Relaxed structures from a DFT study of N on Si's site next to S on Si's site in Si (Fd-3m)

They can include metastable forms and reference structures, such as a clean host or a free molecule. Learned potentials proposed many of the starting structures, and made any amorphous part.

A periodic cell (NSSi254, charge +1), relaxed in HSE06:
256
Lattice="-10.8781 10.8781 10.8781 10.8781 -10.8781 10.8781 10.8781 10.8781 -10.8781" pbc="T T T"
Si 10.885 8.166 -8.166
Si 9.53 6.811 -6.798
Si 5.456 5.484 -5.422
Si 8.16 8.171 -5.449
Si 5.439 10.881 -5.439
Si 9.547 4.094 -4.065
Si 14.96 4.081 -4.078
Si 6.813 6.828 -4.065
Si 12.245 6.796 -4.091
Si 9.515 9.526 -4.091
Si 6.8 12.241 -4.078
Si 4.136 4.13 -4.029
Si 5.456 2.737 -2.675
Si 16.32 2.722 -2.718
Si 8.159 5.44 -2.719
Si 13.596 5.441 -2.718
Si 2.712 5.458 -2.702
Si 10.861 8.142 -2.75
Si 5.429 8.171 -2.718
Si 8.16 10.877 -2.718
Si 5.441 13.601 -2.717
Si 4.08 1.361 -1.35
Si 12.245 4.068 -1.363
Si 9.513 6.795 -1.365
Si 6.787 9.526 -1.363
Si 12.209 9.491 -1.393
Si 4.076 12.243 -1.363
Si 9.53 1.361 -1.349
Si 6.814 4.095 -1.331
Si 4.08 6.811 -1.349
Si 10.885 -0.007 0.007
Si 2.712 2.72 0.003
Si 8.16 2.711 0.012
Si 13.604 2.715 0.002
Si 5.429 5.442 0.012
Si 10.861 5.409 -0.017
Si 8.128 8.142 -0.018
Si 13.549 8.148 -0.011
Si 2.712 8.166 0.007
Si 10.866 10.831 -0.012
Si 5.434 10.885 0.002
Si 2.716 13.617 -0.02
Si 17.684 1.362 1.347
Si 12.209 6.766 1.331
Si 9.485 9.49 1.331
Si 1.361 12.244 1.348
Si 4.081 14.965 1.347
Si 1.348 1.366 1.362
Si 6.796 1.353 1.365
Si 12.242 1.358 1.364
Si 4.072 4.077 1.365
Si 9.515 4.068 1.367
Si 14.957 4.081 1.361
Si 1.353 6.798 1.359
Si 6.787 6.796 1.367
Si 4.077 9.523 1.364
Si 6.799 12.238 1.361
Si 1.359 17.676 1.353
Si 2.722 0.003 2.716
Si 8.159 -0.006 2.723
Si 13.6 -0.003 2.721
Si 19.037 0.004 2.713
Si -0.02 2.739 2.716
Si 5.439 2.72 2.722
Si 10.88 2.715 2.726
Si 16.32 2.72 2.715
Si 2.713 5.44 2.723
Si 8.16 5.441 2.717
Si 13.588 5.441 2.71
Si 10.866 8.148 2.671
Si -0.007 8.159 2.721
Si 5.434 8.161 2.725
Si -2.719 10.883 2.724
Si 2.716 10.881 2.721
Si 8.16 10.869 2.71
Si 0.003 13.599 2.712
Si 5.438 13.602 2.715
Si -2.702 16.336 2.712
Si 2.723 16.319 2.713
Si 14.958 -4.069 4.08
Si 1.364 -1.355 4.077
Si 6.806 -1.372 4.081
Si 12.226 -1.357 4.085
Si 17.674 -1.354 4.072
Si -1.363 1.365 4.076
Si 4.079 1.361 4.081
Si 9.515 1.357 4.083
Si 14.957 1.362 4.079
Si 1.347 4.087 4.081
Si 6.8 4.081 4.082
Si 12.239 4.081 4.079
Si -1.386 6.818 4.079
Si 4.076 6.797 4.083
Si 9.524 6.806 4.071
Si 14.953 6.797 4.075
Si 1.362 9.507 4.085
Si 6.8 9.52 4.079
Si -1.35 12.239 4.08
Si 4.081 12.239 4.079
Si 9.516 12.234 4.074
Si -4.028 15.009 4.136
Si 1.365 14.955 4.072
Si 5.442 -5.436 5.441
Si 2.725 -2.717 5.434
Si 8.167 -2.735 5.443
Si 13.59 -2.715 5.439
Si 0.002 0.007 5.434
Si 5.442 -0.004 5.438
Si -2.718 2.723 5.441
Si 2.715 2.724 5.438
Si 8.16 2.722 5.442
Si 13.593 2.72 5.442
Si -0.017 5.448 5.443
Si 5.441 5.442 5.442
Si 16.313 5.439 5.435
Si 10.884 5.454 5.429
Si -2.758 8.186 5.435
Si 8.173 8.165 5.429
Si 0.003 10.871 5.439
Si 5.438 10.874 5.442
Si 2.722 13.598 5.439
Si 8.158 13.594 5.435
Si 0.012 16.32 5.429
Si 10.858 -0.003 5.458
Si 2.716 8.139 5.458
Si -5.381 10.96 5.497
Si -2.675 13.615 5.456
Si 12.251 6.881 6.714
Si 9.6 9.532 6.714
Si 6.796 -4.074 6.808
Si 12.234 -4.083 6.796
Si 4.079 -1.358 6.799
Si 9.486 -1.359 6.828
Si 14.95 -1.354 6.796
Si 1.361 1.36 6.8
Si 6.796 1.359 6.803
Si 12.225 1.362 6.806
Si -1.356 4.078 6.808
Si 4.078 4.078 6.803
Si 9.522 4.09 6.796
Si 14.956 4.084 6.796
Si -4.085 6.8 6.793
Si 1.36 6.768 6.828
Si 6.808 6.804 6.796
Si -1.364 9.515 6.796
Si 4.081 9.506 6.805
Si 1.365 12.231 6.796
Si 6.803 12.237 6.796
Si -4.029 12.296 6.849
Si 13.594 5.488 8.105
Si -5.443 8.186 8.12
Si 10.89 8.171 8.131
Si 8.207 10.875 8.105
Si 8.159 -5.439 8.158
Si 5.429 -2.713 8.173
Si 10.865 -2.722 8.162
Si 2.71 -0.009 8.16
Si 8.105 -0.003 8.207
Si 13.591 0.004 8.159
Si 0.006 2.71 8.172
Si 5.435 2.716 8.158
Si 10.861 2.724 8.167
Si -2.72 5.44 8.158
Si 2.716 5.386 8.207
Si 8.158 5.439 8.159
Si -0.003 8.147 8.162
Si 5.443 8.143 8.167
Si -8.154 10.884 8.159
Si -2.702 10.871 8.176
Si 2.723 10.872 8.159
Si 0.012 13.589 8.16
Si 6.797 -6.788 9.522
Si 12.234 -6.801 9.514
Si 4.071 -4.072 9.525
Si 9.5 -4.071 9.526
Si 12.231 -1.36 9.516
Si -1.354 1.353 9.524
Si 4.074 1.356 9.516
Si 9.492 1.361 9.537
Si -4.07 4.078 9.522
Si 6.793 4.074 9.519
Si 12.238 4.109 9.486
Si -6.798 6.818 9.492
Si -1.353 6.781 9.526
Si 4.08 6.774 9.537
Si 9.526 6.807 9.5
Si -4.082 9.515 9.514
Si 1.359 9.512 9.516
Si 6.828 9.519 9.486
Si 4.084 12.235 9.515
Si 6.714 -1.346 9.6
Si 1.373 3.995 9.6
Si 8.167 -8.154 10.861
Si 5.429 -5.424 10.884
Si 10.865 -5.435 10.875
Si 8.131 -2.707 10.89
Si 10.871 0.002 10.878
Si -2.706 2.71 10.884
Si 8.12 2.716 10.905
Si -5.435 5.448 10.862
Si 0.012 5.412 10.89
Si 5.435 5.402 10.905
Si 10.875 5.443 10.865
Si -2.716 8.147 10.875
Si -8.157 8.159 10.871
Si 2.721 8.152 10.878
Si 8.162 8.156 10.865
Si -5.439 10.871 10.882
Si 5.458 10.875 10.858
Si 5.284 -0.002 10.993
Si 2.717 2.565 10.993
Si 9.486 -6.769 12.238
Si 9.512 -1.359 12.238
Si 9.514 4.077 12.234
Si -4.05 6.768 12.238
Si 1.36 6.793 12.238
Si 6.796 6.795 12.234
Si -6.793 9.507 12.24
Si -1.361 9.512 12.237
Si 4.085 9.521 12.226
Si 9.517 9.518 12.231
Si 6.714 -3.997 12.251
Si 6.747 1.338 12.281
Si -1.278 3.995 12.251
Si 4.057 4.028 12.28
Si 3.706 -1.235 12.363
Si 1.484 0.987 12.363
N 2.349 -0.37 13.227
Si 8.105 -5.39 13.594
Si 5.284 -2.604 13.596
Si 0.115 2.565 13.595
Si -2.671 5.386 13.594
Si 2.724 5.441 13.602
Si -5.42 8.139 13.594
Si 0 8.152 13.599
Si 5.439 8.163 13.59
Si 5.497 2.779 13.678
Si 1.485 -1.235 14.584
Si 6.747 -1.316 14.935
Si 1.403 4.028 14.935
Si 6.796 -6.794 14.956
Si -4.075 4.077 14.956
Si -6.795 6.797 14.954
Si -1.341 6.774 14.958
S 4.217 1.499 15.095
Si 2.717 -2.604 16.162
Si 0.115 -0.002 16.162
Si 0.027 5.401 16.313
Si 2.801 2.778 16.375
Si 4.057 -1.316 17.625
Si 1.403 1.338 17.625
Si -1.359 4.074 17.671
Si 0.027 2.716 18.998
Si 1.36 -1.359 20.39
Si -1.341 1.361 20.37
Si 0 0.002 21.749

A periodic cell (NSSi254, charge +1), relaxed in DD-r2SCAN (8.5% exact exchange):
256
Lattice="-10.8755 10.8755 10.8755 10.8755 -10.8755 10.8755 10.8755 10.8755 -10.8755" pbc="T T T"
Si 10.882 8.164 -8.163
Si 9.527 6.809 -6.796
Si 5.454 5.481 -5.421
Si 8.158 8.169 -5.447
Si 5.438 10.878 -5.438
Si 9.543 4.093 -4.064
Si 14.957 4.08 -4.077
Si 6.811 6.825 -4.064
Si 12.242 6.795 -4.089
Si 9.513 9.523 -4.089
Si 6.798 12.238 -4.077
Si 4.134 4.128 -4.029
Si 5.454 2.736 -2.675
Si 16.316 2.721 -2.717
Si 8.157 5.439 -2.718
Si 13.592 5.44 -2.717
Si 2.711 5.456 -2.701
Si 10.859 8.14 -2.748
Si 5.429 8.169 -2.717
Si 8.158 10.874 -2.717
Si 5.44 13.598 -2.717
Si 12.242 4.068 -1.362
Si 9.511 6.793 -1.364
Si 6.786 9.523 -1.362
Si 12.207 9.489 -1.392
Si 4.075 12.24 -1.362
Si 4.079 1.361 -1.35
Si 9.527 1.361 -1.348
Si 6.811 4.093 -1.332
Si 4.079 6.809 -1.348
Si 10.882 -0.006 0.007
Si 2.711 2.72 0.004
Si 8.158 2.71 0.012
Si 13.6 2.714 0.002
Si 5.429 5.44 0.012
Si 10.859 5.409 -0.016
Si 8.127 8.14 -0.016
Si 13.548 8.146 -0.011
Si 2.712 8.164 0.007
Si 10.865 10.829 -0.011
Si 5.433 10.882 0.002
Si 2.716 13.613 -0.019
Si 17.679 1.362 1.347
Si 12.207 6.765 1.332
Si 9.484 9.489 1.332
Si 1.361 12.241 1.348
Si 4.08 14.961 1.347
Si 1.348 1.365 1.362
Si 6.794 1.353 1.365
Si 12.239 1.358 1.363
Si 4.071 4.076 1.365
Si 9.513 4.068 1.366
Si 14.953 4.08 1.361
Si 1.353 6.796 1.359
Si 6.786 6.795 1.366
Si 4.077 9.52 1.363
Si 6.798 12.235 1.361
Si 1.359 17.672 1.353
Si 2.721 0.002 2.716
Si 8.157 -0.006 2.722
Si 13.596 -0.002 2.721
Si 19.033 0.004 2.713
Si -0.019 2.738 2.716
Si 5.438 2.719 2.721
Si 10.877 2.714 2.725
Si 16.317 2.719 2.715
Si 2.712 5.439 2.722
Si 8.158 5.44 2.717
Si 13.585 5.439 2.71
Si 10.865 8.146 2.673
Si -0.007 8.157 2.721
Si 5.433 8.159 2.725
Si -2.718 10.881 2.724
Si 2.716 10.878 2.721
Si 8.158 10.867 2.71
Si 0.003 13.595 2.712
Si 5.437 13.598 2.715
Si -2.702 16.331 2.712
Si 2.722 16.315 2.713
Si 14.954 -4.068 4.079
Si 1.363 -1.355 4.077
Si 6.804 -1.371 4.081
Si 12.223 -1.357 4.084
Si 17.67 -1.354 4.071
Si -1.362 1.364 4.076
Si 4.078 1.36 4.08
Si 9.513 1.357 4.083
Si 14.954 1.361 4.079
Si 1.347 4.086 4.081
Si 6.798 4.08 4.081
Si 12.236 4.08 4.078
Si -1.385 6.816 4.079
Si 4.075 6.795 4.083
Si 9.522 6.804 4.071
Si 14.949 6.796 4.074
Si 1.361 9.505 4.084
Si 6.798 9.518 4.078
Si -1.35 12.236 4.079
Si 4.08 12.236 4.079
Si 9.514 12.231 4.074
Si -4.03 15.003 4.134
Si 1.364 14.951 4.071
Si 5.441 -5.435 5.44
Si 2.725 -2.717 5.433
Si 8.165 -2.735 5.442
Si 13.587 -2.715 5.438
Si 0.002 0.006 5.433
Si 5.441 -0.004 5.438
Si -2.717 2.723 5.44
Si 2.714 2.723 5.438
Si 8.159 2.721 5.441
Si 13.59 2.719 5.441
Si -0.016 5.446 5.442
Si 5.44 5.44 5.441
Si 16.309 5.438 5.434
Si 10.882 5.452 5.428
Si -2.756 8.183 5.435
Si 8.171 8.163 5.428
Si 0.003 10.869 5.438
Si 5.437 10.872 5.441
Si 2.721 13.595 5.438
Si 8.157 13.591 5.434
Si 0.012 16.316 5.429
Si 10.856 -0.003 5.457
Si 2.716 8.138 5.457
Si -5.38 10.954 5.496
Si -2.676 13.611 5.454
Si 12.248 6.879 6.714
Si 9.597 9.53 6.714
Si 6.795 -4.074 6.807
Si 12.231 -4.082 6.795
Si 4.078 -1.358 6.798
Si 9.485 -1.359 6.826
Si 14.947 -1.354 6.795
Si 1.361 1.36 6.798
Si 6.795 1.359 6.801
Si 12.222 1.362 6.804
Si -1.355 4.077 6.807
Si 4.077 4.076 6.802
Si 9.52 4.088 6.795
Si 14.953 4.083 6.795
Si -4.084 6.798 6.792
Si 1.359 6.767 6.826
Si 6.807 6.802 6.795
Si -1.363 9.513 6.795
Si 4.08 9.504 6.804
Si 1.364 12.228 6.795
Si 6.801 12.235 6.795
Si -4.03 12.291 6.846
Si 13.591 5.486 8.104
Si -5.441 8.183 8.12
Si 10.887 8.169 8.129
Si 8.204 10.873 8.104
Si 8.157 -5.437 8.157
Si 5.428 -2.712 8.171
Si 10.863 -2.721 8.16
Si 2.71 -0.009 8.158
Si 8.104 -0.003 8.204
Si 13.588 0.004 8.158
Si 0.006 2.71 8.171
Si 5.433 2.715 8.157
Si 10.859 2.724 8.165
Si -2.719 5.438 8.157
Si 2.716 5.386 8.204
Si 8.156 5.438 8.157
Si -0.003 8.145 8.16
Si 5.442 8.141 8.165
Si -8.152 10.881 8.158
Si -2.702 10.869 8.174
Si 2.722 10.869 8.158
Si 0.012 13.586 8.159
Si 6.795 -6.787 9.521
Si 12.231 -6.799 9.512
Si 4.071 -4.072 9.522
Si 9.498 -4.071 9.524
Si 12.228 -1.36 9.515
Si -1.353 1.352 9.523
Si 4.074 1.355 9.515
Si 9.491 1.36 9.535
Si -4.069 4.077 9.521
Si 6.792 4.073 9.517
Si 12.235 4.108 9.485
Si -6.797 6.816 9.491
Si -1.352 6.779 9.523
Si 4.078 6.772 9.535
Si 9.523 6.805 9.498
Si -4.081 9.513 9.512
Si 1.359 9.51 9.515
Si 6.826 9.516 9.485
Si 4.082 12.233 9.514
Si 6.714 -1.346 9.597
Si 1.372 3.995 9.597
Si 8.165 -8.152 10.86
Si 5.428 -5.423 10.882
Si 10.863 -5.434 10.873
Si 8.129 -2.707 10.887
Si 10.869 0.002 10.876
Si -2.705 2.71 10.882
Si 8.119 2.716 10.902
Si -5.434 5.446 10.86
Si 0.012 5.411 10.887
Si 5.434 5.401 10.902
Si 10.872 5.441 10.863
Si -2.716 8.145 10.873
Si -8.155 8.157 10.869
Si 2.72 8.15 10.876
Si 8.16 8.154 10.863
Si -5.437 10.869 10.879
Si 5.456 10.873 10.856
Si 5.284 -0.001 10.99
Si 2.717 2.566 10.99
Si 9.485 -6.768 12.235
Si 6.714 -3.997 12.248
Si 9.51 -1.358 12.236
Si -1.279 3.995 12.248
Si 9.512 4.076 12.232
Si -4.05 6.767 12.235
Si 1.36 6.792 12.236
Si 6.794 6.794 12.232
Si -6.792 9.505 12.237
Si -1.361 9.51 12.234
Si 4.084 9.518 12.224
Si 9.514 9.516 12.229
Si 6.746 1.338 12.277
Si 4.057 4.028 12.277
Si 3.708 -1.234 12.36
Si 1.484 0.99 12.36
N 2.346 -0.372 13.222
Si 8.104 -5.39 13.591
Si 5.284 -2.604 13.593
Si 0.114 2.566 13.593
Si -2.671 5.386 13.591
Si 2.724 5.439 13.599
Si -5.419 8.138 13.591
Si 0 8.15 13.596
Si 5.438 8.161 13.587
Si 5.495 2.777 13.672
Si 1.484 -1.234 14.584
Si 6.746 -1.317 14.932
Si 1.401 4.028 14.932
Si 6.795 -6.793 14.953
Si -4.074 4.076 14.953
Si -6.793 6.795 14.951
Si -1.341 6.772 14.954
S 4.21 1.492 15.086
Si 2.717 -2.604 16.16
Si 0.114 -0.001 16.16
Si 0.026 5.401 16.31
Si 2.797 2.777 16.371
Si 4.057 -1.317 17.622
Si 1.401 1.338 17.622
Si -1.359 4.073 17.667
Si 0.026 2.716 18.995
Si 1.36 -1.358 20.386
Si -1.341 1.36 20.367
Si 0 0.002 21.744

A periodic cell (NSSi254, charge +1), relaxed in r2SCAN:
256
Lattice="-10.8885 10.8885 10.8885 10.8885 -10.8885 10.8885 10.8885 10.8885 -10.8885" pbc="T T T"
Si 10.895 8.173 -8.173
Si 9.538 6.817 -6.804
Si 8.168 8.179 -5.453
Si 5.461 5.488 -5.427
Si 5.444 10.891 -5.444
Si 9.555 4.098 -4.069
Si 14.974 4.085 -4.082
Si 6.819 6.833 -4.069
Si 12.256 6.803 -4.094
Si 9.524 9.535 -4.094
Si 6.806 12.253 -4.082
Si 4.138 4.132 -4.034
Si 10.872 8.15 -2.751
Si 5.461 2.739 -2.679
Si 16.336 2.725 -2.72
Si 8.167 5.445 -2.721
Si 13.609 5.446 -2.72
Si 2.715 5.462 -2.705
Si 5.435 8.179 -2.72
Si 8.168 10.887 -2.72
Si 5.446 13.614 -2.72
Si 4.084 1.362 -1.351
Si 12.256 4.073 -1.364
Si 9.523 6.801 -1.365
Si 6.794 9.535 -1.364
Si 12.222 9.5 -1.393
Si 4.08 12.254 -1.364
Si 9.538 1.363 -1.35
Si 6.819 4.098 -1.333
Si 4.084 6.817 -1.35
Si 10.895 -0.006 0.007
Si 2.715 2.723 0.004
Si 8.168 2.714 0.012
Si 13.616 2.718 0.002
Si 5.435 5.447 0.012
Si 10.872 5.416 -0.016
Si 2.715 8.173 0.007
Si 8.137 8.15 -0.016
Si 13.564 8.156 -0.011
Si 10.877 10.843 -0.011
Si 5.439 10.895 0.002
Si 2.719 13.63 -0.019
Si 17.701 1.364 1.349
Si 12.222 6.773 1.334
Si 9.495 9.5 1.334
Si 1.363 12.255 1.35
Si 4.085 14.979 1.349
Si 1.349 1.367 1.363
Si 6.802 1.354 1.366
Si 12.253 1.36 1.365
Si 4.076 4.081 1.366
Si 9.524 4.073 1.368
Si 14.971 4.084 1.363
Si 1.355 6.804 1.361
Si 6.794 6.803 1.368
Si 4.082 9.532 1.365
Si 6.806 12.25 1.363
Si 1.36 17.693 1.355
Si 2.724 0.002 2.72
Si 8.167 -0.006 2.726
Si 13.612 -0.002 2.724
Si 19.056 0.004 2.716
Si -0.019 2.741 2.719
Si 5.444 2.722 2.724
Si 10.89 2.718 2.728
Si 16.336 2.722 2.718
Si 2.716 5.446 2.726
Si 8.168 5.446 2.72
Si 13.601 5.446 2.713
Si -0.007 8.167 2.724
Si 5.439 8.169 2.728
Si 10.877 8.156 2.676
Si -2.721 10.894 2.727
Si 2.719 10.891 2.724
Si 8.167 10.88 2.713
Si 0.003 13.611 2.715
Si 5.444 13.615 2.718
Si 2.725 16.334 2.716
Si -2.705 16.35 2.715
Si 14.972 -4.073 4.084
Si 1.365 -1.357 4.082
Si 6.812 -1.373 4.085
Si 12.238 -1.359 4.089
Si 17.691 -1.355 4.076
Si -1.364 1.366 4.081
Si 4.083 1.362 4.085
Si 9.525 1.359 4.088
Si 14.972 1.363 4.083
Si 1.349 4.091 4.085
Si 6.806 4.085 4.086
Si 12.251 4.084 4.083
Si -1.386 6.824 4.084
Si 4.08 6.803 4.088
Si 9.533 6.812 4.076
Si 14.967 6.804 4.079
Si 1.363 9.516 4.089
Si 6.806 9.529 4.083
Si 9.526 12.245 4.079
Si -1.352 12.251 4.084
Si 4.085 12.25 4.083
Si -4.035 15.021 4.139
Si 1.366 14.969 4.076
Si 5.447 -5.442 5.447
Si 2.728 -2.72 5.44
Si 8.174 -2.738 5.449
Si 13.603 -2.718 5.445
Si 0.002 0.006 5.44
Si 5.448 -0.004 5.444
Si -2.72 2.726 5.447
Si 2.718 2.726 5.444
Si 8.168 2.725 5.448
Si 13.606 2.722 5.448
Si 5.446 5.447 5.448
Si 16.328 5.445 5.44
Si -0.016 5.453 5.449
Si 10.895 5.459 5.435
Si -2.759 8.193 5.441
Si 8.18 8.173 5.435
Si 0.003 10.882 5.445
Si 5.444 10.885 5.448
Si 2.724 13.611 5.444
Si 8.166 13.607 5.44
Si 0.012 16.335 5.435
Si 10.869 -0.003 5.463
Si 2.719 8.147 5.463
Si -5.386 10.966 5.503
Si -2.679 13.628 5.461
Si 12.262 6.886 6.722
Si 9.608 9.541 6.722
Si 6.803 -4.078 6.815
Si 12.246 -4.086 6.803
Si 4.083 -1.359 6.806
Si 9.496 -1.361 6.834
Si 14.964 -1.355 6.803
Si 1.362 1.361 6.806
Si 6.803 1.361 6.81
Si 12.237 1.364 6.812
Si -1.357 4.081 6.815
Si 4.082 4.081 6.81
Si 9.532 4.093 6.803
Si 14.971 4.088 6.803
Si -4.089 6.806 6.8
Si 1.361 6.775 6.834
Si 6.815 6.81 6.803
Si -1.365 9.524 6.803
Si 4.085 9.515 6.812
Si 1.366 12.243 6.803
Si 6.809 12.249 6.803
Si -4.035 12.305 6.854
Si 13.607 5.492 8.114
Si -5.447 8.193 8.13
Si 10.9 8.178 8.139
Si 8.214 10.886 8.114
Si 8.166 -5.444 8.166
Si 5.434 -2.715 8.181
Si 10.876 -2.725 8.17
Si 2.713 -0.009 8.168
Si 8.114 -0.003 8.214
Si 13.604 0.004 8.167
Si 0.006 2.713 8.181
Si 5.44 2.718 8.167
Si 10.872 2.727 8.175
Si -2.722 5.445 8.166
Si 2.719 5.392 8.214
Si 8.166 5.445 8.167
Si -0.003 8.155 8.17
Si 5.448 8.151 8.175
Si -8.161 10.894 8.167
Si -2.705 10.881 8.184
Si 2.725 10.882 8.167
Si 0.012 13.602 8.169
Si 6.803 -6.795 9.532
Si 12.246 -6.807 9.524
Si 4.076 -4.077 9.534
Si 9.509 -4.076 9.535
Si 12.243 -1.361 9.526
Si -1.355 1.354 9.534
Si 4.078 1.357 9.526
Si 9.502 1.362 9.546
Si -4.074 4.081 9.532
Si 6.8 4.078 9.528
Si 12.249 4.112 9.497
Si -6.805 6.824 9.503
Si -1.354 6.788 9.535
Si 4.083 6.781 9.546
Si 9.535 6.813 9.51
Si -4.086 9.524 9.524
Si 1.36 9.522 9.526
Si 6.834 9.528 9.497
Si 4.087 12.247 9.525
Si 6.722 -1.348 9.608
Si 1.374 4.001 9.608
Si 8.174 -8.162 10.873
Si 5.434 -5.43 10.895
Si 10.876 -5.44 10.886
Si 8.139 -2.71 10.9
Si 10.881 0.002 10.889
Si -2.708 2.713 10.895
Si 8.129 2.72 10.915
Si 0.012 5.417 10.9
Si 5.441 5.408 10.915
Si 10.885 5.448 10.877
Si -5.44 5.453 10.873
Si -8.165 8.167 10.882
Si -2.719 8.155 10.886
Si 2.724 8.16 10.889
Si 8.17 8.164 10.877
Si -5.444 10.882 10.892
Si 5.463 10.886 10.869
Si 5.291 -0.001 11.003
Si 2.72 2.57 11.003
Si 9.496 -6.776 12.25
Si 9.524 4.081 12.246
Si -4.054 6.775 12.249
Si 6.803 6.802 12.246
Si -1.363 9.522 12.249
Si 4.089 9.53 12.238
Si 9.526 9.527 12.243
Si 6.722 -4.002 12.263
Si 9.521 -1.36 12.251
Si 6.755 1.34 12.292
Si -1.281 4.001 12.263
Si 4.062 4.033 12.292
Si 1.362 6.8 12.251
Si -6.8 9.516 12.252
Si 3.714 -1.237 12.374
Si 1.485 0.993 12.374
N 2.348 -0.374 13.236
Si 8.114 -5.396 13.608
Si 5.291 -2.607 13.609
Si 0.114 2.57 13.609
Si -2.675 5.392 13.608
Si 2.727 5.445 13.616
Si -5.426 8.147 13.608
Si 0 8.16 13.612
Si 5.445 8.17 13.604
Si 5.502 2.781 13.688
Si 1.485 -1.236 14.603
Si 6.803 -6.801 14.971
Si 6.755 -1.319 14.951
Si 1.403 4.033 14.951
Si -4.079 4.081 14.971
Si -6.801 6.803 14.969
Si -1.343 6.781 14.972
S 4.213 1.491 15.102
Si 2.72 -2.607 16.18
Si 0.114 -0.001 16.18
Si 0.026 5.408 16.33
Si 2.799 2.781 16.391
Si 4.062 -1.319 17.644
Si 1.403 1.34 17.644
Si -1.361 4.078 17.689
Si 0.026 2.72 19.018
Si 1.362 -1.36 20.41
Si -1.343 1.362 20.391
Si 0 0.002 21.77
